* CuGaSi₂As₄ in I-4: r2SCAN+rVV10 ρ 4.87 g/cm^3, decomposition energy ΔE_d (compound minus competing phases) -13 meV per atom, E_coh per atom 3.83 eV/atom
* NaGdTiMoO₆ in P2₁: r2SCAN+U ρ 6.04 g/cm^3, decomposition energy ΔE_d (compound minus competing phases) 37 meV per atom
* Si in Imma: r²SCAN ρ 2.28 g/cm^3, decomposition energy ΔE_d (compound minus competing phases) 38 meV per atom, E_coh per atom 4.63 eV/atom [observed: Si (Fd-3m): density = 2.33 g/cm³ (bulk), cohesive energy = 4.63 eV per atom (0 K)]
* 2H-SnS₂: r2SCAN+rVV10 ρ 4.39 g/cm^3, decomposition energy ΔE_d (compound minus competing phases) -86 meV per atom, E_coh per atom 3.73 eV/atom [observed: density = 4.5 g/cm³ (berndtite, synthetic), cohesive energy = 3.49 eV per atom (heats of formation)]
* Ga₁₅P₅Se₁₁ in Cm: r2SCAN+rVV10 ρ 4.82 g/cm^3, E_coh per atom 3.60 eV/atom
* FeO₂ in I4₁/amd: r²SCAN ρ 4.36 g/cm^3, decomposition energy ΔE_d (compound minus competing phases) 168 meV per atom, E_coh per atom 4.70 eV/atom, density of states at the Fermi energy 0.02 per eV per atom
* ordered Hg₀.₈Zn₀.₂Br₂ in R-3m: r2SCAN+rVV10 ρ 6.47 g/cm^3, decomposition energy ΔE_d (compound minus competing phases) 37 meV per atom, E_coh per atom 1.90 eV/atom
* RuOs₂GaAlSi₃ in P-1: r²SCAN ρ 9.71 g/cm^3, decomposition energy ΔE_d (compound minus competing phases) 19 meV per atom, E_coh per atom 5.89 eV/atom
* Ir₃Si in I4/mcm: r²SCAN ρ 18.31 g/cm^3, decomposition energy ΔE_d (compound minus competing phases) 29 meV per atom, E_coh per atom 6.91 eV/atom, density of states at the Fermi energy 0.58 per eV per atom [observed: density = 18.52 g/cm³ (SeTl type)]
* TiNb4O5 in R-3m: GGA-PBEsol ρ 6.90 g/cm^3, decomposition energy ΔE_d (compound minus competing phases) 10 meV per atom, density of states at the Fermi energy 0.35 per eV per atom
* K4Pd in Cmcm: r2SCAN+rVV10 ρ 1.57 g/cm^3, decomposition energy ΔE_d (compound minus competing phases) 66 meV per atom, E_coh per atom 1.57 eV/atom, density of states at the Fermi energy 0.52 per eV per atom
* OsPt2 in P-3m1: optB86b-vdW ρ 21.54 g/cm^3, decomposition energy ΔE_d (compound minus competing phases) 90 meV per atom, density of states at the Fermi energy 1.16 per eV per atom